Calculations on KPrSiSe4 in P21 with r2SCAN+rVV10 (remark: without LO-TO splitting) yield a highest optical phonon frequency at Γ of 455 cm^-1.

Calculations on LaMg5Ag2 in Immm with r2SCAN meta-GGA yield a Fermi velocity v_F (rms) of 0.64 ×10⁶ m/s, an ω_log of 11 meV, an Allen–Dynes root-mean-square phonon frequency ω_2 of 16 meV, a product λ⟨ω²⟩ of electron-phonon coupling strength and mean-square phonon energy of 98 meV², a phonon energy at which the cumulative electron-phonon coupling λ(ω) reaches half its total of 11 meV and a phonon cutoff energy of 36 meV.

Calculations on TiAuIn in F-43m with r2SCAN meta-GGA yield a Ti RMS displacement per axis at 0 K of 0.043 angstrom, an Au RMS displacement per axis at 0 K of 0.031 angstrom and an In RMS displacement per axis at 0 K of 0.036 angstrom.

Calculations on holes in Cs2TiCl6 in Fm-3m with r2SCAN + SOC yield a S at carrier concentration 1e+18 cm⁻³ and T = 300 K of 742 μV/K, a S at carrier concentration 1e+19 cm⁻³ and T = 300 K of 544 μV/K, a S at carrier concentration 1e+20 cm⁻³ and T = 300 K of 347 μV/K and a S at carrier concentration 1e+21 cm⁻³ and T = 300 K of 158 μV/K.

With r2SCAN+U, we obtain for CuFeO(PO4) in Pnma a net spin moment of 0.0 μ_B/atom.

Calculations on holes in BaPt in P63/mmc with HSE06 + SOC yield a S at carrier concentration 1e+18 cm⁻³ and T = 900 K of -21 μV/K, a S at carrier concentration 1e+19 cm⁻³ and T = 900 K of -21 μV/K, a S at carrier concentration 1e+20 cm⁻³ and T = 900 K of -16 μV/K and a S at carrier concentration 1e+21 cm⁻³ and T = 900 K of 37 μV/K.

With r2SCAN meta-GGA, we obtain for Sr2ZnGe2O7 in P-421m an elastic constant C11 of 140 GPa, an elastic constant C12 of 71.4 GPa, an elastic constant C13 of 54.2 GPa, an elastic constant C33 of 142 GPa, an elastic constant C44 of 32.9 GPa and an elastic constant C66 of 48.4 GPa.

Calculations on KCuS in Pnma with r2SCAN+rVV10 yield a S a-axis RMS displacement at 298 K of 0.195 angstrom, a b-axis RMS displacement of S at 298 K of 0.160 angstrom and a S c-axis RMS displacement at 298 K of 0.180 angstrom.